DFT results

According to r2SCAN, N on the C site (N_C) in TiV₂C₂ (space group Immm) (25% N) has a near-Fermi-level density of states (DOS, window half-width ≈ 0.4 eV) of 0.423 states/eV per atom.
According to PBEsol, Pt on the Ag site (PtAg) in LaYAg₂ (space group Fm-3m) (1 in 16) has an energy of substitution of -1.76 eV.
At the r2SCAN level, a neutral In vacancy (VIn) (site 2 of 3) in In₃NAsSb (space group Cm) (36-atom cell) (remark: doubtful: the result may have an error that comes from the set-up or the analysis) shows a mean radial displacement of the defect's first coordination shell (positive outward) of 0.137 Å.
At the PET-OMat-S+D3(BJ) (machine-learned potential) level, Cd₂SSe (space group I-42d) shows a formation enthalpy of -0.62 eV atom⁻¹.
At the HSE06 level, the (010) surface plane of La₅FeAg₂ (space group Pbam) (12.2 Å film) (remark: doubtful: it includes the strain energy of another functional's geometry) shows a surface energy γ of 0.60 J m⁻².
According to WC, a neutral Mo-on-Ag antisite defect (MoAg) in Mo₇Ag (space group C2/m) (32-atom cell) has a near-Fermi-level density of states (DOS, window half-width ≈ 0.4 eV) of 0.707 states/eV per atom.
At the MACE-MPA-0 (machine-learned potential) level, a neutral native Ba interstitial (Baᵢ) in BaScIrO₆ (space group P312) (27-atom cell, from the pure elements) shows an E_form of -3.93 eV.
According to r2SCAN, Ti3In (space group Pm-3n) has an a-axis lattice constant of 5.233 Å.
According to MACE-MPA-0 (machine-learned potential), the (100) surface plane of AgIn₂PSe₂ (space group I-4m2) (4.2 Å film) has a surface energy γ of 0.32 J m⁻².
According to r2SCAN, a neutral F vacancy (VF) in Li₂TiF₆ (space group P-31m) (27-atom cell, from the pure elements) has an E_form of 5.32 eV.
According to PBEsol, YFeIn₅ (space group Pmmm) has an a-axis lattice constant of 4.530 Å, a cell parameter along the b axis of 4.533 Å and a unit cell dimension c of 7.444 Å.
According to PET-OMat-S (machine-learned potential), the (110) surface plane of Nb₃MoRu₂ (space group P4/mmm) (4.5 Å film) has a surface energy γ of 2.13 J m⁻².
According to mBEEF, a (110) film of TiRuRhZn (about 8 Å thick, with Ir for the outermost Rh) has a workfunction of 4.78 eV.
According to BLYP, a slab model of the (110) surface of Ir₂Co₂NiAl₅ (about 8 Å thick ({101} on the underlying tetragonal axes)) has a workfunction of 4.10 eV.
At the r2SCAN level, the (010) surface of Pb2CdSe2Te (space group Immm) (12.1 Å film) shows a conduction band minimum below the vacuum level of 3.91 eV.
At the LDA level, the (11-20) surface plane of KZnP (space group P-6m2) (10.1 Å film) shows an ionisation energy of 3.68 eV.
At the HSE06 level, the (101) surface plane of YSc₄Pd₅ (space group P4/mmm) (6.5 Å film) shows a calculated energy band gap of 0.00 eV.
At the PBEsol level, the (110) surface plane of Fe₄Co₃Pd (space group I4₁/amd) (8.1 Å film) shows a mean nearest-neighbour (NN) spacing of 2.391 Å, a slab thickness between the outermost nuclei of 6.346 Å and a separation of the closest pair of atoms of 2.326 Å.
According to PBEsol, the (110) surface plane of Ta₂Nb₅ (space group I4/mmm) (4.6 Å film) has a workfunction of 4.56 eV.
According to r2SCAN, the (11-20) surface plane of PdAg₅Sn₂ (space group P3m1) (6.1 Å film) has a workfunction of 4.26 eV.
At the HSE06 level, MgP₂ (space group Pna2₁) shows an electron effective mass of 0.48 m₀.
According to r2SCAN+D3(BJ), a neutral O interstitial in Ge3Si7C2 (space group P3m1) (36-atom cell, from the pure elements) (remark: doubtful: the cells may differ in a second way, such as a distortion that only some of them made, so their differences needn't come from the stated change) has an E_form of -3.14 eV.
At the HSE06 level, the (010) surface plane of Y₅S₆ (space group C2/m) (11.5 Å film) (remark: doubtful: it includes the strain energy of another functional's geometry) shows a surface energy γ of 1.46 J m⁻².
According to HSE06, TaIr (space group Pmma) (remark: doubtful: it includes the strain energy of another functional's geometry) has a formation enthalpy of -0.71 eV atom⁻¹.